When orthorhombic Sc5PTe4 (Immm) is calculated with PBEsol, the Debye temperature from elastic wave velocities is 299.4 K. We ran PBEsol on tetragonal Au2Ag2Ga (P4/mbm) and found that its average volume per atom is 17.9 A^3/atom. We ran rev-vdW-DF2 on triclinic C6H14F2N2O10Sn2 (P-1) (remark: doubtful) and found that its electron effective mass m* is 3.29 mₑ. When Y2Ru3Cu (R-3m) (+3.6% biaxial strain in the (0001) plane) is calculated with PET-MAD-S 1.6 (machine-learned potential), the E_strained − E_unstrained is 33.81 meV/atom and the mean in-plane normal stress in the tension-positive convention is 8.156 GPa. When trigonal Mo2W2S7Te (P3m1) (+1.6% uniaxial strain along [11-20]) is calculated with r2SCAN+D3(BJ) (remark: doubtful: the gap is so narrow that the bands may be inverted), the electron effective mass m* is 0.42 mₑ. We ran PBEsol on tetragonal TaRu2Ni3Al4 (P4mm) and found that its ΔEf is -0.59 eV atom⁻¹. When trigonal MgZrN2 (P3m1) is calculated with RPA@r2SCAN, the ΔEf is -1.43 eV atom⁻¹. When triclinic Si2SO3 (P1) (P1 order with 42% unlike pairs) is calculated with GW (G₀W₀@HSE06), the calculated band gap Eg is 7.42 eV. When rhombohedral Cu8In3Sn (R3m) is calculated with HSE06, the average volume per atom is 15.2 A^3/atom. When orthorhombic ZrSiGe2 (Pmm2) is calculated with r²SCAN, the calculated band gap Eg is 0.00 eV. When SnWSSe3 (Pm) is calculated with rVV10, the average volume per atom is 24.6 A^3/atom. When Li2Lu2Pd2PbSi (R3m) is calculated with LDA, the calculated direct band gap is 0.924 eV. When tetragonal Mg2SnSe4 (I-42m) is calculated with SG4, the Debye temperature from elastic wave velocities is 173.6 K. When cubic Au12Zn3Cu (Im-3m) (+1.2% biaxial strain in the (001) plane) is calculated with PBEsol, the average volume per atom is 16.4 A^3/atom. We ran HSE06 on orthorhombic AgGaSTe (Ima2) (at 4.5 GPa) and found that its mean nearest-neighbour (NN) spacing is 2.488 Å and its average nearest-neighbor distance at the 4-coordinate Ag site is 2.813 Å. We ran PBEsol on monoclinic V3SnO8 (P2) (+0.75% biaxial strain in the (100) plane) and found that its total magnetic moment per atom is 0.25 Bohr magnetons per atom. When orthorhombic Ta2Mn3Al (Cmmm) is calculated with PET-OMat-S (machine-learned potential), the ΔEf is -0.28 eV atom⁻¹. When trigonal PbSn2S3 (P-3m1) (-0.75% uniaxial strain along [1-100]) is calculated with optPBE-vdW, the average volume per atom is 26.1 A^3/atom. We ran TPSS on cubic Sr3IrO6 (Fm-3m) (on the lattice of Ba3IrO6) and found that its largest atomic spin magnetic moment is 1.592 Bohr magnetons. We ran r²SCAN on tetragonal Pb3CdSe4 (P4/mmm) (+1% biaxial strain in the (100) plane) and found that its average volume per atom is 28.4 A^3/atom. We ran r²SCAN on cubic Nb3Sb (Pm-3n) (-1% uniaxial strain along [001]) and found that its crystal density is 9.095 g/cm^3, its mean nearest-neighbour (NN) spacing is 2.705 Å, its minimum distance from Sb to its nearest neighbors is 2.930 Å, its first-shell Sb bond distance (max.) is 2.956 Å and its average lateral strain is 0.233 %. In experiments on unstrained Nb3Sb (β-W, Pm-3n), the density is 9.126 g/cm³. We ran PBEsol on monoclinic AgRhSi2 (P21/m) and found that its crystal density is 7.286 g/cm^3, its mean nearest-neighbour (NN) spacing is 2.485 Å, its lattice constant a is 3.527 Å, its b-axis lattice constant is 3.709 Å, its cell parameter along the c axis is 9.377 Å and its β angle of the conventional unit cell is 97.16 deg. We ran LDA on trigonal Sc2MnRh3 (P-3m1) and found that its total magnetic moment per atom is 0.74 Bohr magnetons per atom. We ran LDA on MnCo2In3 (P4/mmm) and found that its electronic density of states near the Fermi level (within about 0.2 eV) is 0.868 states/eV per atom, its spin polarization near the Fermi level is -31.39 % and its largest atomic spin magnetic moment is 3.625 Bohr magnetons.